Within PBE0-D3(BJ)//ωB97X-D3(BJ), the gas-phase dissociation VCpF → VCp + F (remark: not checked against measurements) is found to have a dissociation energy at 0 K of 6.51 eV.
Within HSE06, oxygen vacancy near the interface of germanium (110) with GeO<sub>2</sub> (0.6 Å from interface 1 in a-GeO<sub>2</sub>, coordinated by 2 Ge) (remark: one site in one model; one charge is only metastable; this method missed its lab check; includes rebonding) is found to have a vertical CTL (+1 → 0) referenced to the Ge VBM of 0.26 eV, an E<sub>relax</sub> after vertical transition (+1 → 0) of 1.11 eV and a configuration coordinate displacement ΔQ for the +1/0 transition of 21.4 amu^½ Å.
A Co dopant on an Al site (Co<sub>Al</sub>) in AlN (total magnetization (μB): 5 for q = +1, 4 for q = 0) was studied in HSE06 (remark: such energies were too low in their lab check), where its vertical PL energy, conduction band electron captured by the defect at q = +1 equals 4.48 eV, its vertical photoionization energy for electron emission from charge state 0 equals 5.55 eV and its optical ionization energy (vertical) for hole detrapping from charge +1 equals 1.12 eV.
Within rev-vdW-DF2//r2SCAN+rVV10, restructured clean m-ZrO<sub>2</sub>(001) after adsorption of 8.4 HF molecules per nm² (1.07 nm^2 surface supercell) (remark: a rebuilt layer, which a real surface needn't reach) is found to have an E<sub>vac</sub>(modified) − E<sub>vac</sub>(unmodified), each relative to the potential deep in the slab of -0.33 eV.
A Ga atom (bonded to 5 O; 3.06 Å from the defect) at an O vacancy holding one H (charge -1; as H on metal; the missing O was bonded to 3 Ga; nearest metals Ga at 1.7 Å, Ga at 1.7 Å, Ga at 2.0 Å, Ga at 3.3 Å and Ga at 3.3 Å) in non-crystalline Ga<sub>2</sub>O<sub>3</sub> was studied in r²SCAN (remark: such values missed their lab check; a learned potential made the glass; metals trap two of the electrons), where its ⁷¹Ga NMR quadrupolar coupling parameter C_Q equals -15.1 MHz and its asymmetry parameter η of the electric field gradient tensor equals 0.69.
A Pt dopant on a Mg site (Pt<sub>Mg</sub>) in ordered Mg<sub>0.25</sub>Zn<sub>0.75</sub>Se (space group P-43m, cubic) (alloy with ordered site occupancies) was studied in DD-RSH-CAM, where its 300 K emission peak width (FWHM) for capture of a VBM hole by the -1 charge state equals 0.32 eV.
one rhenium atom on an unsupported 1T-PtS<sub>2</sub> monolayer with two sulfur vacancies, one on each side, at the closest possible distance was studied in rev-vdW-DF2 on r2SCAN+rVV10 geometries (remark: not checked against measurements; may not be converged; the empty opening is metastable; a lower state that displaces an atom of the sheet isn't counted), where its out-of-plane migration barrier through the layer, starting at the deepest site equals 1.47 eV.
Within RPBE on r2SCAN geometries, Hf diffusion by exchange with a vacancy in Ta<sub>2</sub>C (space group P-3m1, trigonal) (Ta sublattice, paired with V_Ta, rich limits at the elemental references or the onset of spontaneous vacancy formation, other compounds not considered) (remark: the same calculation in r2SCAN missed its lab check; diffusion in real samples may be far faster) is found to have an activation energy of diffusion with equilibrium vacancies, Ta-rich of 8.30 eV and an activation energy of diffusion with equilibrium vacancies, C-rich of 7.31 eV.
a single N atom inserted into amorphous Ru<sub>70</sub>Ta<sub>30</sub> (mean of the model structures) was studied in r2SCAN on a learned potential's geometries (remark: a learned potential made the glass), where its mean jump distance along the easiest infinite diffusion path equals 1.3 Å.
Within r²SCAN, an O atom (bonded to 2 In and 1 Ga; 3.16 Å from the defect) at interstitial H (charge -1; as H on metal; nearest metals Ga at 1.6 Å, In at 2.4 Å, In at 3.1 Å, In at 3.3 Å and Ga at 3.6 Å) in amorphous In-Ga oxide (In:Ga = 3:1) (remark: not checked against measurements; a learned potential made the glass; usually not the lowest form at this charge; includes a lasting rearrangement of the glass; without the cell's charged background, about 0.2 eV higher per unit of positive charge; with the core hole its sign may differ) is found to have an initial-state chemical shift of the O 1s binding energy from its mean in the defect-free film of 0.47 eV and an O 1s binding energy shift without final-state effects, relative to the same atom in the absence of the defect of 0.18 eV.
A F–vacancy defect pair (F<sub>O</sub>–V<sub>Ti</sub>) in tetragonal TiSrO<sub>3</sub> (space group I4/mcm, tetragonal) (q = -3, O site (2 Ti at 1.96 Å, 4 Sr at 2.67–2.85 Å)) was studied in r²SCAN (remark: such values missed their lab check, which had only other elements), where its initial-state Sr 3d core-level shift (CLS) in binding energy vs. pristine bulk, mean over 2 atoms 2.7 Å from the defect centre equals 0.13 eV, its initial-state Sr 3d core-level shift (CLS) in binding energy vs. pristine bulk, mean over 2 atoms 2.9 Å from the defect centre equals 0.04 eV, its Ti 2p initial-state CLS (binding-energy scale, perfect-crystal reference) of one atom at a distance of 3.0 Å from the defect centre equals -0.12 eV, its Sr 3d initial-state CLS (binding-energy scale, perfect-crystal reference) of one atom at a distance of 3.8 Å from the defect centre equals 0.03 eV, its Ti 2p initial-state CLS (binding-energy scale, perfect-crystal reference) of one atom at a distance of 3.9 Å from the defect centre equals -0.66 eV and its initial-state Ti 2p core-level shift (CLS) in binding energy vs. pristine bulk, mean over 2 atoms 4.0 Å from the defect centre equals -0.64 eV.
the reaction Mo(CH2CHCH2)Cp(CO)2* → Mo(CH2CHCH2)(CO)2* + (Cp)* on Mo(321) precovered with 6.6 CO per nm² (cell cross-section 1.67 nm^2) was studied in r2SCAN+rVV10//rev-vdW-DF2 (remark: the same calculation in rev-vdW-DF2 missed its lab check on clean surfaces' barriers; the barrier may be far too high, as the path may not begin at the reactant's lowest pose; the path may rise further; any barrier to entering the layer is left out; only an estimate, as no saddle converged), where its transition-state energy referenced to the vapor-phase reactant equals -0.95 eV.
Within HSE06, a Fe dopant on a Si site (Fe<sub>Si</sub>) in 3C-SiC (space group F-43m, cubic) (3C polytype, charge +1, spin 1/2, about D2d symmetry, nucleus: Fe with 4 C at 1.89 to 1.90 Å, part of the defect and with the most spin) (remark: transition-metal guests' couplings missed their lab check; the ground state is unsure; may be spin-contaminated; the orbital term is left out, and may be large) is found to have an isotropic component of the ⁵⁷Fe A tensor of -6.11 MHz and an axial component T of the ⁵⁷Fe hyperfine tensor (A∥ = a<sub>iso</sub> + 2T) of 21.4 MHz.
Within RPBE//r2SCAN+rVV10, (10-10)-oriented wurtzite ZnO with 3.0 HCl/nm² adsorbed on a previously adsorbate-free surface (1.34 nm^2 surface supercell) is found to have an E<sub>vac</sub>(modified) − E<sub>vac</sub>(unmodified), each relative to the potential deep in the slab of 0.48 eV.
Within r²SCAN, fcc Rh Σ11 (113)[1-10] symmetric tilt grain boundary containing Cr solute (1 solute atom per 0.84 nm²) (remark: only its sign was checked against measurements) is found to have a ΔW<sub>sep</sub> per solute atom (Rice-Wang), solute at the most stable site of either fracture surface, negative for embrittlement of -0.10 eV and a change in work of separation per area, solute in the most favourable surface site on either side of the fracture of -0.02 J m⁻².
An O atom (bonded to 1 In and 2 Ga; 3.45 Å from the defect) at interstitial H (charge -1; as a hydroxyl; nearest metals Ga at 2.4 Å, Ga at 2.5 Å, Ga at 2.6 Å, Ga at 2.6 Å and In at 2.8 Å) in amorphous In-Ga-O with In:Ga = 1:2 was studied in r²SCAN (remark: such values missed their lab check; a learned potential made the glass; metals trap two of the electrons, and in HSE06 such forms are almost never as stable as charge +1; includes a lasting rearrangement of the glass), where its electric quadrupole coupling constant C_Q of the O-17 nucleus equals 4.57 MHz and its asymmetry parameter η of the electric field gradient tensor equals 0.54.
Pca2_1 Hf<sub>0.5</sub>Zr<sub>0.5</sub>O<sub>2</sub>:Ca with 3.12% Ca on the cation sublattice and 1.56% compensating plus 1.56% uncompensated V_O on the O sublattice (fully relaxed, one Zr<sub>16</sub>Hf<sub>15</sub>CaO<sub>62</sub> special quasirandom structure (SQS), single-domain, x_1 along the long axis and x_3 along P, with P referenced to fluorite) was studied in HSE06 (remark: not checked against measurements), where its elastic constant C<sub>44</sub> equals 84 GPa, its elastic constant C<sub>55</sub> equals 76 GPa and its elastic constant C<sub>66</sub> equals 115 GPa.
Within r2SCAN on r2SCAN+rVV10 geometries, a surface Cu atom (bonded to 9 Cu, and to Ru of the adsorbate; level with the adsorbate-free surface's top heavy atom; one of 2 alike) beside intact adsorbed tricarbonyl(1,3-cyclohexadiene)ruthenium on clean Cu(111) surface (surface coverage 1.14 nm⁻²) (remark: partly dissociated, with a bond stretched by over 18%; at best metastable, as a reacted form is lower) is found to have an atoms-in-molecules (AIM) charge on Cu in the ground state of -0.01 e and a Bader charge of Cu with the core hole (hole charge included) of 0.50 e.
The recoil ejection of H from the surface of slab of Si<sub>0.5</sub>Ge<sub>0.5</sub>(100)-(2×1) with each dimer atom capped by a single H and HF subsequently added at an areal density of 1.6 nm⁻² (single recoil event of 3.326 eV, outermost H knocked outward at 0° to the surface normal, 1 H-Ge bond to the substrate, 1.22 nm² supercell at 0 K) was studied in r2SCAN molecular dynamics, where its change in potential energy ΔU at t = 2.26 fs equals 1.02 eV, its change in potential energy ΔU at t = 5.24 fs equals 2.27 eV, its change in potential energy ΔU at t = 9.7 fs equals 2.81 eV and its change in potential energy ΔU at t = 16.01 fs equals 3.03 eV.
A Zn atom (neighbours O at 1.98, 2.01, 2.08 and 2.12 Å; H at 1.68 Å; nearest metal Zn at 2.74 Å; 1.68 Å from the defect) at an O vacancy holding one H (charge -1; as H on metal; the missing O was bonded to 1 In, 1 Ga and 1 Zn; nearest metals Ga at 1.5 Å, In at 1.9 Å, Zn at 2.4 Å, Ga at 3.4 Å and Ga at 3.6 Å) in amorphous In-Ga-Zn oxide (In:Ga:Zn = 2:1:1) was studied in HSE06 ΔSCF on r2SCAN geometries (remark: not checked against measurements; a learned potential made the glass; it may ionize in a larger cell; metals trap two of the electrons, and in HSE06 such forms are almost never as stable as charge +1; without the cell's charged background, about 0.2 eV higher per unit of positive charge), where its Zn 2p core-level binding energy shift relative to the Zn average in the defect-free film equals -0.34 eV.
Within r2SCAN ΔSCF, an O atom (neighbours Ga at 1.87 Å (which has 4 O), Zn at 1.99 Å (4 O), Zn at 2.02 Å (4 O), Zn at 2.26 Å (3 O); 3.45 Å from the defect) at an O vacancy (charge 0; the missing O was bonded to 4 Zn; nearest metals Zn at 1.6 Å, Zn at 1.8 Å, Zn at 1.8 Å, Zn at 2.9 Å and Zn at 3.1 Å) in amorphous indium gallium zinc oxide with an atomic ratio of In:Ga:Zn = 1:3:6 (remark: not checked against measurements; a learned potential made the glass) is found to have an O 1s core-level binding energy shift relative to the O average in the defect-free film of -0.02 eV.
An O atom (bonded to 3 In; 2.85 Å from the defect) at an O vacancy holding one H (charge +1; as H on metal; the missing O was bonded to 3 In and 1 Ga; nearest metals Ga at 1.7 Å, In at 2.4 Å, In at 2.4 Å, In at 2.8 Å and Zn at 3.5 Å) in amorphous indium gallium zinc oxide with an atomic ratio of In:Ga:Zn = 5:1:6 was studied in r²SCAN (remark: such values missed their lab check; a learned potential made the glass), where its electric quadrupole coupling constant C_Q of the O-17 nucleus equals 5.23 MHz and its asymmetry parameter η of the electric field gradient tensor equals 0.48.
Pt substituted at the Ti position in non-crystalline TiSi (sample mean, one value per site) was studied in r²SCAN (remark: not checked against measurements; a learned potential made the glass), where its E<sub>sub</sub> (vs. bulk Pt and bulk Ti) equals 0.16 eV.
gaseous AlMe(tBu) (name: (tert-butyl)(methyl)aluminium) was studied in binary-encounter-Bethe (BEB) theory on G0W0 levels//ωB97X-D3(BJ) (remark: not checked against measurements), where its ionization rate constant K<sub>iz</sub> for Maxwellian electrons at T<sub>e</sub> = 2 eV equals 1e-15 m³/s, its ionization rate constant K<sub>iz</sub> for Maxwellian electrons at T<sub>e</sub> = 3 eV equals 6e-15 m³/s, its ionization rate constant K<sub>iz</sub> for Maxwellian electrons at T<sub>e</sub> = 5 eV equals 3.2e-14 m³/s and its ionization rate constant K<sub>iz</sub> for Maxwellian electrons at T<sub>e</sub> = 10 eV equals 1.5e-13 m³/s.
A Zn atom (bonded to 4 O at 1.91 to 2.18 Å) in amorphous indium gallium zinc oxide with an atomic ratio of In:Ga:Zn = 1:2:1 (melt-quench model no. 8, without defects) was studied in HSE06 on r2SCAN geometries (remark: such values missed their lab check; a learned potential made the glass), where its C_Q (e²qQ/h) of ⁶⁷Zn equals 32.5 MHz.
F⁻-induced Si–Ge bond scission in the SiGe model cluster SiH<sub>2</sub>(GeH<sub>3</sub>)-GeH<sub>3</sub> in water (no additional explicit H2O molecules, 1 mol/L etchant, associative route) was studied in B3LYP-D4/C-PCM (remark: this method missed its lab check; rough, as its top isn't a saddle; with so few waters the barrier may be far off; ωB97M-V's barriers for Ge and SiGe are far above those from measured etch rates), where its increase in Gibbs energy at 25 °C across the pair of points setting the barrier in ωB97M-V equals 26.6 kJ mol⁻¹.
the reaction SiH3CH3* → CH3* + SiH3* on Si-terminated HfSi(210) (axes b < c < a) was studied in harmonic transition-state theory on RPBE//rev-vdW-DF2, where its decadic logarithm of the forward rate coefficient in s⁻¹ at 200 °C equals -0.9, its decadic logarithm of the forward rate coefficient in s⁻¹ at 300 °C equals 1.5, its decadic logarithm of the forward rate coefficient in s⁻¹ at 400 °C equals 3.1, its log10 of the backward rate constant in site⁻¹ s⁻¹ at 300 °C and unit coverages equals 8.5 and its log10 of the reaction probability per gas-surface collision at 300 °C equals -11.3.
Within TASK on r2SCAN+rVV10 geometries, Sb-substituted 2H-WS<sub>2</sub> (P63/mmc, 1% of S replaced, N_Sb = 3.7×10²⁰ cm⁻³) (layered bulk, neutral dopants in a periodic supercell, undoped r2SCAN+rVV10 lattice parameters, without SOC) (remark: the same calculation in HSE06 missed its lab check) is found to have a calculated host band gap change from the same number of free holes alone (jellium countercharge, no dopant atoms) of 0.003 eV, an optical effective mass of the undoped host with the same number of holes in a jellium background of 0.686 mₑ and an unscreened intraband plasma energy ħω_p of the undoped host cell charged with an equal number of holes in jellium of 0.859 eV.
near-interface N vacancy in SiO<sub>2</sub>/GaN(1-100) (0.5 Å into GaN from interface 1, local environment 3 Ga + 1 Si) was studied in TASK (remark: one site in one model; a metastable level in HSE06; includes a wider rearrangement of the stack; the same calculation in HSE06 missed its lab check), where its E(+2/+1) − E<sub>V</sub>, with E<sub>V</sub> of GaN equals 0.94 eV.
Within r²SCAN, Rh diffusion by exchange with a vacancy in Al<sub>2</sub>Pt (space group Fm-3m, cubic) (substitutional on the Al site, paired with V_Al) (remark: not checked against measurements; activation energies built on it missed their lab check) is found to have a migration energy for three-dimensional diffusion of 2.24 eV and a peak energy of the highest impurity–vacancy exchange step, measured from the most strongly bound impurity–vacancy pair of 2.24 eV.
Within r2SCAN+rVV10 + harmonic transition-state theory on rescaled rev-vdW-DF2 geometries and vibrations, outward hopping of P at the Si termination of PtSi(011) (with b < a < c, P loading of 1.3 atoms/nm², from the most stable site in the first 2.37 Å beneath the surface out to the most stable surface site) (remark: not checked against measurements; metastable, as a structure with a displaced host atom lies over 1 eV lower; the saddle leads to a state with a displaced host atom) is found to have a log10 of the rate coefficient in 1/s at 200 °C of 9.1, a log10 of the rate coefficient in 1/s at 300 °C of 9.7 and a log10 of the rate coefficient in 1/s at 400 °C of 10.2.
the aqueous oxidation of the Ge-Ge bond of GeH3-GeH3 (a cluster model of germanium) by H2O2 with HF (one-step oxidation mechanism, with 3 additional explicit waters, etchant as a preformed complex at 1 M) was studied in ωB97M-V/SMD//B3LYP-D4 (remark: this method missed its lab check; B3LYP-D4 and ωB97M-V disagree, so the saddle may be misplaced; probably too high, as this functional overestimates saddles with a long O-O bond; ωB97M-V's barriers for Ge and SiGe are far above those from measured etch rates), where its Gibbs free energy barrier at 25 °C (largest rise from the reactants or any preceding minimum) equals 170.3 kJ mol⁻¹ and its log10 of the reaction rate per bond in 1/s from the Eyring equation at 25 °C with the preassociated etchant complex at 1 M equals -17.0.